compound; space group; case; functional; computed energy band gap [eV]
intermetallic La4Sc; I4/mmm; (101)-oriented surface, t_film = 3.6 Å; hybrid DFT (HSE06); 0.0
InAl3As3Sb; R3m; -; hybrid DFT (HSE06); 1.2
intermetallic Li8Pb3; C2/m; (110)-oriented surface, t_film = 8.1 Å; hybrid DFT (HSE06); 0.0
cesium gold fluoride (CsAuF6); R-3m; (11-20)-oriented surface, t_film = 8.1 Å; TM; 2.8